Calculated properties

Q: What does r²SCAN give for H segregated at the Σ5 (210)[001] symmetric tilt grain boundary in fcc Cu (most stable site, one solute atom per 0.86 nm²)?
A: The shortest H-Cu distance from the solute is 1.81 Å, the Bader charge of solute H is -0.29 e and the V_Voronoi of the H solute is 7.1 Å^3.

Task: estimate the HSE06 result for O_i in a-In-Zn-O (In:Zn = 1:1) (at a site where it rests at charge 0 as a peroxide ion, with O bonded to In at 2.19 Å, In at 2.23 Å, In at 2.30 Å, and O bonded to Zn at 1.99 Å, In at 2.27 Å) (remark: a learned potential made the glass; not checked against measurements, and a related check on crystals missed; a single hole may be bound too weakly; one site in one model; includes a lasting rearrangement of the glass).
Answer: E_c − ε(0/−1) 0.31 eV, E_c − ε(−1/−2) 1.16 eV, ε(0/−1) − E_v 1.56 eV and ε(−1/−2) − E_v 0.71 eV

Q: What does B3LYP-D4/C-PCM give for the first transition state in the aqueous cleavage of the Si-C bond of Si(OSiH3)2(OH)-CH3 (a cluster model of a low-k organosilicate) by HF2⁻ (3 further explicit waters, etchant at 1 mol/L, associative path; at this point: Si-F forms and H transfer)?
A: The Si–C distance to the leaving group is 1.843 Å, the imaginary frequency (absolute value) is 131 cm-1, the forming Si–F bond distance is 2.427 Å and the bond angle between the attacking and departing groups is 87 °.

Q: What does transition-state theory on CCSD(T)//PBE0-D3(BJ) give for the gas-phase reaction TaCl4(NEtMe) → TaCl4(NHMe) + C2H4 (remark: not checked against measurements)?
A: The log10 of the high-pressure-limit rate constant in s⁻¹ at 200 °C is -15.2, the log10 of the high-pressure-limit rate constant in s⁻¹ at 300 °C is -10.1 and the log10 of the high-pressure-limit rate constant in s⁻¹ at 400 °C is -6.5.

Task: estimate the r2SCAN+rVV10 result for a ruthenium interstitial in As2Se3 [C2/m] (remark: a lower state may be missing; the spin is unsure).
Answer: number of unpaired spins in charge state +2 0.0 and number of unpaired spins in charge state 0 0.0

Q: What does rev-vdW-DF2 give for the band of the antisymmetric deformation of SiH3 bonded to Si (2 modes per cell) at the reacting site after the step Si2H6(g) → Si2H5* + H* (at the two atoms of one dimer (bare Si and bare Ge)) on otherwise H-covered Si(001)-2×1 (2.4 nm² cell) (remark: the product may have lower forms)?
A: The intensity-weighted band center in the harmonic approximation is 905 cm-1.

Q: What does PBEsol give for the band of the O-H stretch of hydrogen-bonded OH bonded to Si (the higher in wavenumber of 2 such; one mode per cell) at the reacting site after the step Hf-O-H* + SiCl4 → Hf-O-SiCl3* + HCl (earlier: HfCl4 binds at O-H and loses Cl as HCl, then H2O replaces the grafted group's Cl with OH, releasing HCl (three times)) on α-cristobalite SiO2(101) with 4.9 single silanols per nm² (1.6 nm² cell) (remark: such values missed their lab check in r2SCAN+rVV10; the product may have lower forms)?
A: The harmonic vibrational frequency is 3172 cm-1.

Q: What does r2SCAN+rVV10//rev-vdW-DF2 give for solid Nb(acac)(OEt)4 (molecular crystal, space group P21/c, 4 formula units per primitive cell, hypothetical packing copied from the Ta analogue) (remark: the same calculation in rev-vdW-DF2 missed its lab check on differences between like compounds)?
A: The sublimation energy at 0 K without ZPE is 137.9 kJ/mol and the ΔH_subl at 298 K (est., static energy less 2RT) is 132.9 kJ/mol.

Q: What does r²SCAN give for an O atom (of a hydroxyl; neighbours Zn at 2.06 Å (which has 4 O), In at 2.24 Å (6 O), In at 2.30 Å (6 O); H at 0.972 Å; 0.97 Å from the defect) at interstitial H (charge -1; as a hydroxyl; nearest metals Zn at 2.5 Å, In at 2.6 Å, In at 2.7 Å, In at 3.4 Å and In at 3.6 Å) in amorphous 10:1:1 indium-gallium-zinc oxide (remark: not checked against measurements; a learned potential made the glass; it may ionize in a larger cell; metals trap two of the electrons, and in HSE06 such forms are almost never as stable as charge +1; includes a lasting rearrangement of the glass; without the cell's charged background, about 0.2 eV higher per unit of positive charge; with the core hole its sign may differ)?
A: The initial-state O 1s core-level binding energy shift relative to the O average in the defect-free film is 1.30 eV and the ΔE_B(O 1s, initial state) with respect to the same site in the defect-free cell is 0.99 eV.

Q: What does transition-state theory on r2SCAN+rVV10 give for the reaction C4H10O3P* + H2 → BuPO3H2 + H* at a full inhibitor layer of butylphosphonic acid (bound by BuPO3H2 + OH* → PC4H10O3* + H2O; 3.4 per nm²) on amorphous TiO2 with 4.1 OH per nm² (1.46 nm² cell, gas at 10 Pa) (remark: this method missed its lab check on layers' densities and losses; one patch of a glass that a learned potential made)?
A: The −k_B d ln k_des/d(1/T) of the gaseous product at 250 °C is 1.50 eV, the lg(A/s⁻¹), desorption of the gaseous product, T = 250 °C is 20.7 and the common logarithm of k_des in s⁻¹ for the volatile product at 250 °C is 6.3.

Task: estimate the r2SCAN+rVV10 result for wurtzite GaN with Zr on 6.25% of the cation sites and compensating vacancies on 2.08% of the cation sites (stress-free, one quasi-random Ga44Zr3N48 cell) (remark: not checked against measurements).
Answer: static dielectric constant in the c-plane, strain-clamped 10.17 and low-frequency dielectric constant for E ∥ c, clamped cell 11.58

Task: estimate the r²SCAN result for an O atom (bonded to 3 Ga; 3.10 Å from the defect) at interstitial H (charge -1; as a hydroxyl; nearest metals Ga at 2.4 Å, Ga at 2.4 Å, Ga at 2.8 Å, Ga at 3.2 Å and Ga at 3.4 Å) in amorphous Ga2O3 (remark: such values missed their lab check; a learned potential made the glass; metals trap two of the electrons, and in HSE06 such forms are almost never as stable as charge +1; includes a lasting rearrangement of the glass).
Answer: NQCC C_Q for ¹⁷O 4.15 MHz and quadrupole asymmetry parameter η 0.33

Task: estimate the PBEsol result for the band of the symmetric C-H stretch of CH3 bonded to O (3 modes per cell) at the reacting site after the step N-H* + Hf(OMe)4 → N-Hf(OMe)3* + MeOH on β-Si3N4(0001) with 6.0 NH2/nm² and 6.0 NH/nm² (1.5 nm² cell) (remark: the product may have lower forms).
Answer: mean length of the bonds involved in the stretch 1.112 Å

Task: estimate the harmonic transition-state theory on RPBE//rev-vdW-DF2 result for the elementary step CHCHCHCH* + O* → CHCHCHC* + OH* on Ru(0001).
Answer: log10 of the forward rate coefficient in s⁻¹ per surface site at 200 °C, for unit coverages of the reactants -1.2, log10 of the forward rate coefficient in s⁻¹ per surface site at 300 °C, for unit coverages of the reactants 1.4, log10 of the forward rate coefficient in s⁻¹ per surface site at 400 °C, for unit coverages of the reactants 3.2 and log10 of the reverse rate constant in s⁻¹ at 300 °C, per site at unit coverages 3.8

Q: What does transition-state theory on optB88-vdW//r2SCAN+rVV10 give for the reaction Hf(OiPr)4 → C12H27HfO4* + H* (by C-H scission; Hf(OiPr)4 = tetraisopropoxohafnium) at a full inhibitor layer of (dimethylamino)trimethylsilane (bound by SiMe3(NMe2) → SiC5H14N* + ½ H2; 2.0 per nm²) on bare tungsten(110) (1.48 nm² cell, gas at 10 Pa) (remark: not checked against measurements; an unconfirmed saddle; the inhibitors move aside, over an unknown barrier; with estimated vibrations)?
A: The E_a(from adsorbed state, 250 °C) in the Arrhenius rate law is 1.20 eV, the base-10 logarithm of the unimolecular rate constant from the adsorbed state in s⁻¹ at 250 °C is -2.0, the log k_b (base 10, backward reaction, s⁻¹) at 250 °C is 6.7 and the log10 of the reaction probability at 250 °C is -12.4.

Q: What does RPBE on r2SCAN+rVV10 geometries give for lone sodium atom on a free-standing one-layer 1T-SnS2 membrane with one missing S atom in the top face (remark: not checked against measurements; a trap on the path costs more to leave)?
A: The energy barrier for penetration through the sheet from above, measured from the landing site is 1.12 eV and the through-sheet diffusion barrier from below, starting at the landing site is 1.57 eV.

Q: What does PBEsol give for tetragonal (P42/nmc) HfO2 with Y on 6.25% of the cation sites and compensating vacancies on 1.56% of the O sites (clamped to the polar phase's (111) plane at -3% biaxial strain, in its own lowest orientation, one quasi-random Hf30Y2O63 cell) (remark: not checked against measurements; the tetragonal cell is distorted, and is tetragonal only on average)?
A: The mean high-frequency relative permittivity is 4.91.

Task: estimate the r²SCAN result for Re_Pt at the ISF on the (111) plane in Pt [Fm-3m].
Answer: rhenium Bader net charge at the nearest site to the fault plane 0.99 e, shortest interatomic distance from Re at the site adjacent to the fault plane (closest site) 2.737 Å, Bader charge on Re in the bulk-like region far from the fault 1.00 e, shortest bond length of Re in the bulk-like region away from the fault 2.731 Å and ΔV_rel at a site remote from the fault plane -1.1 Å^3

Task: estimate the ωB97M-V/SMD//B3LYP-D4 result for the aqueous oxidation of the Si-H bond of Si(OSiH3)(SiH3)(OH)-H (a cluster model of silicon with oxygen) by peracetic acid (3 further explicit waters, etchant at 1 mol/L, multistep oxidation) (remark: this method missed its lab check).
Answer: ΔE_elec of the reactant complex vs. separated reactants -40.3 kJ/mol, electronic energy of TS1 (Si–O bond formation and 2 H transfers) relative to the separated reactants 6.1 kJ/mol, electronic energy of the adduct intermediate relative to the separated reactants -5.4 kJ/mol, electronic energy of the second transition state relative to the separated reactants (H-O forms, Si-H breaks, O-O breaks and H transfer) 33.7 kJ/mol and electronic energy ΔE of the product complex referenced to the free reactants -505.0 kJ/mol

Task: estimate the rev-vdW-DF2 result for Cu(CH3C(O)CHC(CH2)O)* → Cu* + CH3C(O)CHC(CH2)O* on θ-CuAl2(001) (Al termination) (remark: this method missed its lab check).
Answer: E_TS − E_IS, with the adsorbed reactant as initial state 0.24 eV

Q: What does r²SCAN give for a Zn atom (bonded to 4 O; 2.42 Å from the defect) at an O vacancy (charge +2; the missing O was bonded to 1 In, 1 Ga and 2 Zn; nearest metals Ga at 1.9 Å, In at 2.4 Å, Zn at 2.4 Å, Zn at 2.9 Å and Zn at 3.0 Å) in amorphous 3:1:2 indium-gallium-zinc oxide (remark: such values missed their lab check; a learned potential made the glass; includes a lasting rearrangement of the glass; the sign means little, as η is near 1)?
A: The ⁶⁷Zn NMR quadrupolar coupling parameter C_Q is -26.8 MHz and the quadrupole asymmetry parameter η is 0.92.

Task: estimate the harmonic transition-state theory on rev-vdW-DF2 result for the reaction Sc(Me-amd)2* + H* → Sc(Me-amd)* + HMe-amd* on Al/Sc-terminated Al3Sc(111) (HMe-amd: N,N'-dimethylacetamidine, Me-amd: N,N'-dimethylacetamidinate) (remark: this method missed its lab check on barriers).
Answer: log10 of the forward rate coefficient in s⁻¹ per surface site at 200 °C, for unit coverages of the reactants -9.7, log10 of the forward rate coefficient in s⁻¹ per surface site at 300 °C, for unit coverages of the reactants -5.8, log10 of the forward rate coefficient in s⁻¹ per surface site at 400 °C, for unit coverages of the reactants -3.1 and log10 of the reverse rate constant in s⁻¹ at 300 °C, per site at unit coverages 6.5

Q: What does rev-vdW-DF2 give for SiF3* → SiF2* + F* on Mo(111) (remark: not checked against measurements)?
A: The reaction energy with each species adsorbed separately is 0.00 eV.

Q: What does r2SCAN with semicore states give for a Zn atom (bonded to 4 O at 1.93 to 2.20 Å) in amorphous Ga-Zn mixed oxide with a molar Ga-to-Zn ratio of 1:1 (defect-free, quenched sample 2) (remark: such values missed their lab check; a learned potential made the glass)?
A: The ⁶⁷Zn NMR quadrupolar coupling parameter C_Q is 25.1 MHz.

Task: estimate the ωB97M-V//PBE0-D3(BJ) result for the gas-phase reaction InMe2(OiPr) + NH3 → InMe2(NH2) + iPrOH (remark: not checked against measurements).
Answer: ΔrH(298 K) 25.3 kJ/mol, G(products) − G(reactants) at 298 K and 1 bar 17 kJ/mol, G(products) − G(reactants) at 500 K and 1 bar 9 kJ/mol and G(products) − G(reactants) at 700 K and 1 bar 1 kJ/mol

Q: What does PBE0-D3(BJ)//ωB97X-D3(BJ) give for the gas-phase dissociative electron attachment e⁻ + TaEtCl2 → TaCl2 + C2H5⁻ (remark: not checked against measurements; a ground state's spin is unsure)?
A: The thermochemical threshold at 0 K is 3.21 eV.

Task: estimate the a collision-limit estimate on CCSD(T)//PBE0-D3(BJ) result for the gas-phase reaction Ta(NEt)Cl3 → Ta(NEt)Cl2 + Cl (remark: not checked against measurements).
Answer: log10(k∞,max/s⁻¹) at 200 °C -34.5, log10(k∞,max/s⁻¹) at 300 °C -25.5 and log10(k∞,max/s⁻¹) at 400 °C -19.1

Task: estimate the r2SCAN+rVV10 result for Ca-substituted m-phase ZrO2 (P21/c) with a Ca cation fraction of 6.25% and a compensating O-vacancy fraction of 3.12% (clamped to the polar phase's (001) plane at -2% biaxial strain, in its own lowest orientation, one quasi-random Zr30Ca2O62 cell) (remark: the monoclinic phase is strongly distorted).
Answer: average Bader charge of Ca 1.56 e, average Bader charge of Zr 2.67 e and average Bader charge of O -1.34 e

Task: estimate the HSE06 result for H_O (one H on an O site) in amorphous In-Ga-Zn oxide with In:Ga:Zn = 4:2:3 (mean over 3 sites with 1 In + 1 Ga + 2 Zn around the site) (remark: a learned potential made the glass; not checked against measurements; in r2SCAN it would probably ionise first at some sites).
Answer: min. single-hop energy barrier for hydroxyl formation from H bound to metal, charge state +1 1.36 eV

Task: estimate the HSE06 on r2SCAN geometries result for an O atom (bonded to 2 In and 1 Ga; 2.77 Å from the defect) at interstitial H (charge +1; as a hydroxyl; nearest metals Ga at 2.3 Å, In at 2.5 Å, In at 2.5 Å, Ga at 2.7 Å and Ga at 2.9 Å) in amorphous In-Ga mixed oxide with a molar In-to-Ga ratio of 1:2 (remark: such values missed their lab check; a learned potential made the glass).
Answer: NQCC C_Q for ¹⁷O 6.07 MHz

Q: What does r2SCAN+rVV10 with PBEsol's Born charges and ε∞ give for rutile TiO2 with 2 Al for Ti and 2 Sb for Ti in 8 formula units (lowest arrangement found, stress-free, space group Cmmm, the ideal rutile cell's axes a ≤ b, single domain at 0 K and fixed strain) (remark: this method missed its lab check; undoped rutile TiO2 comes out much too soft)?
A: The c-axis large-signal dielectric constant κ for a ±1 MV/cm field swing is 67.6, the P_ind along c (E = 1 MV/cm) is 5.90 μC/cm2 and the energy-storage density W at E = 1 MV/cm (E ∥ c) is 2.90 J/cm³.

Task: estimate the r2SCAN on HSE06 geometries result for O on As's site next to a vacancy of Ga in zinc-blende GaAs [F-43m] (charge -1, spin 1/2, about Cs symmetry, nucleus: O with 3 Ga at 2.00 Å, part of the defect, 4.35 Å from the atom with the most spin).
Answer: oxygen-17 quadrupole coupling constant (QCC) 7.40 MHz and net unpaired spin inside the atomic Voronoi polyhedron 0.002 electrons